DFT results

r2SCAN run on Cu3LaPd2 (Cmmm) finished: bare intraband plasma frequency ħω_p = 4.55 eV, minimum principal-axis bare plasma energy ħω_p,min = 3.28 eV, lowest bulk plasmon energy = 8.18 eV, plasmonic quality factor −ε1/ε2 at 633 nm = 0.21, αs (opaque sample) = 38 %, visible light transmittance of a 10 nm film = 23 %
r2SCAN run on AgCuHfSe3 (Cmcm) finished: energy above the convex hull = 60 meV per atom, cohesive energy = 4.24 eV atom⁻¹, ρ = 7.85 g/cm3, formation energy E_f calculated with spin–orbit coupling (SOC) = -0.789 eV atom⁻¹
r2SCAN run on AlPd4Sn3Sr2 (P-4m2) finished: ratio of absorption cross-section to particle volume for a small sphere suspended in water at wavelengths of 400 to 700 nm = 37 μm²/μm³, ratio of absorption cross-section to particle volume for a small sphere suspended in water at wavelengths of 700 to 1350 nm = 5.4 μm²/μm³
r2SCAN run on BaCo4P4Sc (P4/mmm) finished: resistivity–mean free path product along the worst axis = 44.0 ×10⁻¹⁶ Ω m², spin polarisation of the current = 18 %
r2SCAN shifted to the HSE06 gap run on Ca2GaTaO6 (P21/c) finished: threshold energy for direct absorption of 1 per micrometer = 6.24 eV, theoretical optical absorption onset relative to Eg = 0.17 eV, threshold energy for direct absorption of 10 per micrometer = 6.33 eV, α at 589 nm (direct transitions only) = 0.00 per μm, theoretical maximum power conversion efficiency of a 0.5 μm thick solar cell from direct absorption = 0.0 %
r2SCAN run on CrRuTa2 (P4/mmm) finished: theoretical E_gap with SO coupling = 0.00 eV
r2SCAN run on InMo6S8 (R-3) finished: L* (CIELAB colour) = 70, color coordinate a* = 1, CIE 1976 b* coordinate = 0.00, chroma C* = 1
r2SCAN+rVV10 run on 1T-NbS2 (P-3m1) finished: bulk modulus = 47 GPa [expt.: NbS2 (phase not stated): bulk modulus = 57 GPa]
r2SCAN run on H5Li7N4 (Pna21) finished: volume = 8 Å³/atom
r2SCAN+U shifted to the HSE06 gap run on CdCr2O14P4 (P-1) finished: threshold energy for direct absorption of 1 per micrometer = 4.73 eV, theoretical optical absorption onset relative to Eg = 0.44 eV, threshold energy for direct absorption of 10 per micrometer = 6.19 eV, α at 589 nm (direct transitions only) = 0.00 per μm, theoretical maximum power conversion efficiency of a 0.5 μm thick solar cell from direct absorption = 0.0 %
r2SCAN run on SrGeO3 (P21/c) finished: average QTAIM charge of Sr = 1.66 e, average QTAIM charge of Ge = 2.38 e, average QTAIM charge of O = -1.35 e
r2SCAN run on Ba2Pt7Ga12 (P-6) finished: distance between the nearest platinum and gallium atoms = 2.54 Å, distance between the nearest barium and gallium atoms = 3.26 Å, distance between the nearest barium and platinum atoms = 3.32 Å
r2SCAN+rVV10 run on GaSeSn (R-3m) finished: L* (CIELAB colour) = 64, color coordinate a* = -2, CIE 1976 b* coordinate = 3, chroma C* = 4
r2SCAN run on In2NbPt9 (P4/mmm) finished: distance between the nearest niobium and platinum atoms = 2.76 Å, Pt–Pt nearest-neighbor distance = 2.76 Å, distance between the nearest platinum and indium atoms = 2.81 Å
r2SCAN run on Ag5Mg7Y (Imm2) finished: reflectivity (450 nm) = 56 %, reflectivity (550 nm) = 68 %, reflectivity (633 nm) = 76 %, reflectivity (650 nm) = 78 %
r2SCAN run on Nb6P2N (C2/m) finished: mean atoms-in-molecules (AIM) basin volume for Nb = 15.0 Å3, mean atoms-in-molecules (AIM) basin volume for P = 17.6 Å3, mean atoms-in-molecules (AIM) basin volume for N = 10.2 Å3
r2SCAN run on Mg8Pd2Ag (C2/m) finished: elastic stiffness C44 = 29.4 GPa, elastic stiffness C55 = 11.8 GPa, elastic stiffness C66 = 40.9 GPa, elastic stiffness C15 = -12.5 GPa, elastic stiffness C25 = 11.1 GPa, elastic stiffness C35 = -1.4 GPa
r2SCAN run on SrLa2In6 (P6/mmm) finished: formation energy per atom = -0.6 eV atom⁻¹
r2SCAN run on Ga2MnRh (P4/mmm) finished: ħω_p = 5.46 eV, rms electron group velocity at EF = 6.54 ×10⁵ m/s, product of resistivity and mean free path = 11.7 ×10⁻¹⁶ Ω m², minimum plasma energy ħω_p = 4.85 eV, ħω_p (max) = 6.51 eV, resistivity × MFP along the best axis = 8.90 ×10⁻¹⁶ Ω m²
r2SCAN run on Ra3SrZn2W2O12 (R3m) finished: effective mass of holes in the a–b plane = 1.3 m0, effective hole mass along the crystallographic c axis = 1.4 m0
HSE06 run on O2SeSmTb (P3m1) (remark: 4f levels left out) finished: theoretical smallest direct band-gap energy Eg,dir = 3.45 eV
r2SCAN run on Ba3Ga2GeSn (Imm2) finished: orbital-resolved DOS at EF for Ba 5d (eV⁻¹ per Ba atom) = 0.45, orbital-resolved DOS at EF for Ga 4s (eV⁻¹ per Ga atom) = 0.035, orbital-resolved DOS at EF for Ga 4p (eV⁻¹ per Ga atom) = 0.21, orbital-resolved DOS at EF for Sn 5s (eV⁻¹ per Sn atom) = 0.005, orbital-resolved DOS at EF for Sn 5p (eV⁻¹ per Sn atom) = 0.14, orbital-resolved DOS at EF for Ge 4s (eV⁻¹ per Ge atom) = 0.007
r2SCAN run on GeNb2Ni (P21/m) finished: elastic stiffness C46 = -19.4 GPa
r2SCAN run on N2PoU2 (I4/mmm) finished: formation energy per atom = -1.6 eV atom⁻¹